DFT results

Compound & Symmetry & Method & Remark & ⟨ε∞⟩ & Zero-frequency electronic refractive index (directional average) \\
\hline
MgBe5S2Te4 & P3m1 & GGA-PBEsol & doubtful & 6.796 & 2.607 \\